Formula  Method  Remark  Defect segregation energy, E_seg, from the CoSi2 bulk to the boundary (negative for attraction) [eV]
diffusion of the interstitial C along the Σ11 (113)[1-10] symmetric tilt grain boundary in fluorite CoSi2  PBEsol  not checked against measurements; the defect's lowest form includes an antisite, and might come apart; some host atoms leave their sites in the lowest form  -0.69